DFT results

HfZr3Au2 (P4mm) | HSE06 | formation energy -0.45 eV per atom
Zr3Ti3Ge2Si (P-62m) | r2SCAN+D3(BJ)+SOC | formation energy -0.89 eV per atom
Al4PAs2Sb (P-4m2) | MS1 | formation energy -0.52 eV per atom
Ta2PtAl3 (R-3m) | HSE06 (remark: doubtful: it includes the strain energy of another functional's geometry) | formation energy -0.72 eV per atom
Cu2HgGeTeS2Se (Cm) | r2SCAN | formation energy -0.28 eV per atom
TaMoSi2P2 (P4mm) | PBEsol | formation energy -0.58 eV per atom
Mg3Sc2 (R-3m) | PBEsol | formation energy 0.01 eV per atom
IrGe2 (P6/mmm) | MS-PBEl | formation energy 0.51 eV per atom
ZrNi2B2 (I4/mmm) | r2SCAN+rVV10 | formation energy -0.68 eV per atom
ZrTaPd10 (C2/m) | PET-OMat-S (machine-learned potential) | formation energy -0.52 eV per atom
AcAg2BSeS3 (P1) | r2SCAN | formation energy -0.99 eV per atom
Ni4InSb (C2/m) | HSE06 | formation energy -0.09 eV per atom
TaPO5 (P4/nmm) | vdW-DF2 (remark: doubtful: it includes the strain energy of another functional's geometry) | formation energy -2.71 eV per atom
InGa5As6 (Pmm2) | r2SCAN | formation energy -0.44 eV per atom
TlAlPAs (Cm) | PBEsol | formation energy -0.14 eV per atom
NbVRu2 (P4/mmm) | LDA | formation energy -0.11 eV per atom